First-principles data

We ran PET-OMat-S (machine-learned potential) on a (110) slab of Ti₃FeIr₂ in P4/mmm, tetragonal (6.2 Å film) and found that its surface formation energy is 2.20 J/m^2.
We ran SevenNet-l3i5+D3(BJ) (machine-learned potential) on the (010) surface of Cs2In2As2O in C2/m (8.7 Å film) and found that its surface formation energy is 0.46 J/m^2.
When the (10-10) surface of PbSe in P63/mmc (3.6 Å film) is calculated with r2SCAN+rVV10, the surface formation energy is 0.60 J/m^2.
We ran optPBE-vdW on a (100) slab of CeNi₂As₂ in P4/nmm, tetragonal (8.3 Å film) (remark: doubtful: it includes the strain energy of another functional's geometry) and found that its surface formation energy is 1.01 J/m^2.